When Hg substituting for Al (site 3 of 3) in In2GaAl3N6 (Cm) (16.7% Hg) is calculated with DFT (PBEsol), the lattice constant a is 12.11 Å, the cell length b is 3.274 Å, the c is 7.917 Å, the mean distance between the dopant and its 4 nearest neighbours is 2.239 Å and the ΔV_atom/V_atom is 3.911 %.